First-principles data

1. H₂SO₄ attack on a Hf(OH)₃-OHf(OH)₃ cluster representing HfO₂ with Hf–O bond rupture in aqueous medium, 3 further explicit waters, etchant at 1 mol/L, its parts already together, a path on which the metal first binds the new group: B3LYP-D4/C-PCM (remark: this method missed its lab check; the metal has fewer neighbors than in many solids, so may react far more easily than its film; the metal may hold too few waters; ωB97M-V's barriers on metals are below measured ones; forms with a further bridge, which can be much lower, were left out) free energy rise between the two structures that determine the ωB97M-V barrier (25 °C) 46.4 kJ mol⁻¹
2. H₃PO₄ attack on a Si(OSiH₃)(OH)₂-OH cluster representing SiO₂ with Si–O bond rupture in aqueous medium, 3 further explicit waters, etchant at 1 mol/L, associative path: B3LYP-D4/C-PCM (remark: this method missed its lab check) free energy rise between the two structures that determine the ωB97M-V barrier (25 °C) 59.0 kJ mol⁻¹
3. the aqueous cleavage of the Si-Si bond of Si(OSiH3)2(SiH3)-SiH3 (a cluster model of silicon under its native oxide) by OH⁻, 3 further explicit waters, etchant at 1 mol/L, associative path: B3LYP-D4/C-PCM (remark: this method missed its lab check; rough, as its top isn't a saddle) free energy rise between the two structures that determine the ωB97M-V barrier (25 °C) 35.8 kJ mol⁻¹
4. the aqueous cleavage of the Si-N bond of Si(NH2)2F-NHSiH3 (a cluster model of silicon nitride) by H3PO4 with H3O⁺, 3 further explicit waters, etchant at 1 mol/L, its parts already together, associative path: B3LYP-D4/C-PCM (remark: this method missed its lab check; probably overstates the barrier, as another protonated group would leave first; ωB97M-V's Si-N barriers are far below those from measured etch rates) free energy rise between the two structures that determine the ωB97M-V barrier (25 °C) 49.2 kJ mol⁻¹
5. Si-Ge oxidation reaction of Si(SiH₃)₂(OH)-GeH₃ (a molecular model of SiGe) with aqueous peroxyacetic acid, 3 further explicit waters, etchant at 1 mol/L, multistep oxidation: B3LYP-D4/C-PCM (remark: this method missed its lab check; ωB97M-V's barriers for Ge and SiGe are far above those from measured etch rates) free energy rise between the two structures that determine the ωB97M-V barrier (25 °C) 81.7 kJ mol⁻¹
6. aqueous-phase scission of the germanium–oxygen bond in GeCl₂(OH)-OGeH₃ (a molecular model for GeO₂) by the HF₂⁻ ion, 3 further explicit waters, etchant at 1 mol/L, associative path: B3LYP-D4/C-PCM (remark: this method missed its lab check) free energy rise between the two structures that determine the ωB97M-V barrier (25 °C) 36.9 kJ mol⁻¹
7. aqueous Si-O scission with F⁻ as the etching species (SiF₃-OSiF₃ cluster for SiO₂), 3 further explicit waters, etchant at 1 mol/L, associative path: B3LYP-D4/C-PCM (remark: this method missed its lab check) free energy rise between the two structures that determine the ωB97M-V barrier (25 °C) 41.1 kJ mol⁻¹
8. the aqueous cleavage of the Si-O bond of Si(OSiH3)2Cl-OSiH3 (a cluster model of SiO2) by water, 3 further explicit waters, in pure water, associative path: B3LYP-D4/C-PCM (remark: this method missed its lab check) free energy rise between the two structures that determine the ωB97M-V barrier (25 °C) 78.6 kJ mol⁻¹
9. NH₃-assisted Si(OH)₃-NHSiH₃ + H2O reaction (aqueous Si–N cleavage, silicon nitride cluster model), 3 further explicit waters, etchant at 1 mol/L, associative path: B3LYP-D4/C-PCM (remark: this method missed its lab check; ωB97M-V's Si-N barriers are far below those from measured etch rates) free energy rise between the two structures that determine the ωB97M-V barrier (25 °C) 68.1 kJ mol⁻¹
10. aqueous cleavage of the Hf-N bond of Hf(NH2)3-NHHf(NH2)3 (a cluster model of a nitrogen-rich nitride of Hf) by HF, 3 further explicit waters, etchant at 1 mol/L, a path on which the metal first binds the new group: B3LYP-D4/C-PCM (remark: this method missed its lab check; the metal has fewer neighbors than in many solids, so may react far more easily than its film; the metal may hold too few waters; ωB97M-V's barriers on metals are below measured ones; forms with a further bridge, which can be much lower, were left out) free energy rise between the two structures that determine the ωB97M-V barrier (25 °C) 34.9 kJ mol⁻¹
11. B-O bond breaking by aqueous H₃PO₄ etchant in a B(OH)₂-OSi(OH)₃ cluster model of BSG (borosilicate glass), 3 further explicit waters, etchant at 1 mol/L, associative path: B3LYP-D4/C-PCM (remark: this method missed its lab check) free energy rise between the two structures that determine the ωB97M-V barrier (25 °C) 48.6 kJ mol⁻¹
12. aqueous cleavage of the Si-O bond of Si(OSiH3)2(CH3)-OSiH3 (a cluster model of a low-k organosilicate) by HF with acetic acid, 3 further explicit waters, etchant at 1 mol/L, its parts already together, associative path: B3LYP-D4/C-PCM (remark: this method missed its lab check) free energy rise between the two structures that determine the ωB97M-V barrier (25 °C) 74.4 kJ mol⁻¹
13. aqueous cleavage of the Si-O bond of Si(OSi(OH)3)F2-OSi(OH)3 (a cluster model of SiO2) by F⁻, 3 further explicit waters, etchant at 1 mol/L, associative path: B3LYP-D4/C-PCM (remark: this method missed its lab check) free energy rise between the two structures that determine the ωB97M-V barrier (25 °C) 63.3 kJ mol⁻¹
14. Si-Si bond cleavage in Si(OH)₃-SiH₃ (a cluster model of silicon) by OH⁻ in aqueous solution, no further explicit waters, etchant at 1 mol/L, associative path: B3LYP-D4/C-PCM (remark: this method missed its lab check; with so few waters the separated reactants lie too high, so the etchant seems too reactive) free energy rise between the two structures that determine the ωB97M-V barrier (25 °C) 64.4 kJ mol⁻¹
15. aqueous oxidation of the Si-Si bond of Si(SiH3)(PH2)(OH)-SiH3 (a cluster model of silicon with phosphorus) by peracetic acid, 3 further explicit waters, etchant at 1 mol/L, multistep oxidation: B3LYP-D4/C-PCM (remark: this method missed its lab check) free energy rise between the two structures that determine the ωB97M-V barrier (25 °C) 77.7 kJ mol⁻¹
16. aqueous cleavage of the Si-Si bond of Si(OSiH3)(SiH3)(OH)-SiH3 (a cluster model of silicon with oxygen) by F⁻, 3 further explicit waters, etchant at 1 mol/L, associative path: B3LYP-D4/C-PCM (remark: this method missed its lab check) free energy rise between the two structures that determine the ωB97M-V barrier (25 °C) 53.3 kJ mol⁻¹